HfPd [P4/nmm]
functional: SCAN
atomic volume: 18 A^3/atom

tetragonal ordered In$_{0.2}$Al$_{0.8}$P$_{0.2}$Sb$_{0.8}$ [I$\bar{4}$], pressure: 1 GPa
functional: r2SCAN meta-GGA
atomic volume: 28 A^3/atom